Simulation summary

Q: What does HSE06 give for Ag<sub>2</sub>Br<sub>6</sub>Mo (R-3)?
A: The net magnetization is 0.2 Bohr magnetons per atom.

Q: What does r2SCAN give for chromium diboride(11-20) (R-3m) (8.7-Å-thick slab)?
A: The net magnetization is 0.2 Bohr magnetons per atom.

Task: estimate the LDA result for Cu<sub>2</sub>MgMnS<sub>4</sub>(1 0 0) (I-42m) (5.3-Å-thick slab).
Answer: net magnetization 0.4 Bohr magnetons per atom

Task: estimate the HSE06 result for a (11-20) slab of Ni<sub>2</sub>PdPt (~8 Å thick, outermost Pd replaced by Fe).
Answer: net magnetization 0.9 Bohr magnetons per atom

Q: What does r2SCAN+SOC give for AgPtTi (P2/m)?
A: The net magnetization is 0.4 Bohr magnetons per atom.

Task: estimate the PBEsol+SOC result for Ni<sub>3</sub>Pt (P6<sub>3</sub>/mmc).
Answer: net magnetization 0.6 Bohr magnetons per atom
In experiments on Ni0.75Pt0.25 (alloy), the saturation moment per atom is 0.44 μB.

Q: What does N12 give for the (010) surface of CoPt5 (Cmmm) (11.6 Å film)?
A: The net magnetization is 0.6 Bohr magnetons per atom.

Task: estimate the HSE06+D3(BJ) result for TaV3Te8 (R-3m).
Answer: net magnetization 0.5 Bohr magnetons per atom

Task: estimate the PBEsol result for Mg<sub>4</sub>O<sub>5</sub>V(0 0 1) (I4/m) (6.4-Å-thick slab) (remark: not the ground state).
Answer: net magnetization 0.3 Bohr magnetons per atom

Task: estimate the r2SCAN result for CuNiO<sub>2</sub> (C2/m).
Answer: net magnetization 0.2 Bohr magnetons per atom

Q: What does HSE12s give for BaFeIO<sub>6</sub> (P312) (remark: not the ground state)?
A: The net magnetization is 0.6 Bohr magnetons per atom.

Q: What does r2SCAN give for a (100) slab of platinum monoboride (~8 Å thick, outermost Pt replaced by Co)?
A: The net magnetization is 0.4 Bohr magnetons per atom.

Q: What does PBEsol give for a (110) slab of GdHg (~13 Å thick, outermost Gd replaced by La)?
A: The net magnetization is 2.2 Bohr magnetons per atom.

Q: What does r2SCAN give for Mg2MnPd3 (P-3m1) (remark: not the ground state)?
A: The net magnetization is 0.8 Bohr magnetons per atom.

Q: What does PBEsol give for ordered MnGaAl<sub>0.5</sub>In<sub>0.5</sub> (Amm2)?
A: The net magnetization is 0.5 Bohr magnetons per atom.

Task: estimate the HSE06 result for GaMnRh<sub>2</sub>(1 1 0) (Fm-3m) (8.4-Å-thick slab).
Answer: net magnetization 1.3 Bohr magnetons per atom

Task: estimate the HISS result for F<sub>6</sub>GaInMn(11-20) (P312) (8.1-Å-thick slab).
Answer: net magnetization 0.6 Bohr magnetons per atom

Task: estimate the HSE12s result for Cu<sub>3</sub>Ni<sub>4</sub>(1 0 0) (I4/mmm) (4.9-Å-thick slab).
Answer: net magnetization 0.6 Bohr magnetons per atom

Task: estimate the PBEsol result for the (100) face of Er1 Ru2 Si2 (I4/mmm) (8.3 Å thick).
Answer: net magnetization 0.5 Bohr magnetons per atom

Task: estimate the WC result for Co<sub>2</sub>NiPt (I4/mmm).
Answer: net magnetization 1.2 Bohr magnetons per atom

Task: estimate the optB88-vdW result for Ag<sub>6</sub>IrPdRu (Imm2).
Answer: net magnetization 0.3 Bohr magnetons per atom

Q: What does BEEF-vdW give for Rh8Ni6SnGe (Cmmm) (remark: doubtful)?
A: The net magnetization is 0.2 Bohr magnetons per atom.

Task: estimate the r2SCAN result for Al<sub>5</sub>CoIr<sub>4</sub>(1 1 0) (P4/mmm) (4.2-Å-thick slab).
Answer: net magnetization 0.1 Bohr magnetons per atom

Q: What does PBEsol give for FePdRh(1 0 0) (P4/nmm) (5.4-Å-thick slab)?
A: The net magnetization is 1.3 Bohr magnetons per atom.

Q: What does PBEsol give for AsCrTe(1 0 0) (Pca2<sub>1</sub>) (6.3-Å-thick slab)?
A: The net magnetization is 1.0 Bohr magnetons per atom.

Task: estimate the HSE06 result for Pt2Fe3Si2 (C2/m) (remark: doubtful: it relaxed to a cell whose proportions differ from the given one's by over 8%).
Answer: net magnetization 1.3 Bohr magnetons per atom

Q: What does HSE06 give for VC (P-6m2)?
A: The net magnetization is 0.5 Bohr magnetons per atom.

Task: estimate the r2SCAN result for KNdS<sub>2</sub> (R-3m).
Answer: net magnetization 0.8 Bohr magnetons per atom

Q: What does HSE06 give for Al<sub>5</sub>Co<sub>2</sub>Ni<sub>2</sub>Ru (P4mm)?
A: The net magnetization is 0.2 Bohr magnetons per atom.

Q: What does LDA give for MnRh2Al (Fm-3m)?
A: The net magnetization is 1.0 Bohr magnetons per atom.

Q: What does PBEsol give for Cr<sub>2</sub>GeS<sub>4</sub>Se<sub>2</sub>V (P1)?
A: The net magnetization is 0.7 Bohr magnetons per atom.

Q: What does LDA+SOC give for lacunar spinel GeSe<sub>8</sub>V<sub>4</sub>(0 0 1) (5.0-Å-thick slab)?
A: The net magnetization is 0.2 Bohr magnetons per atom.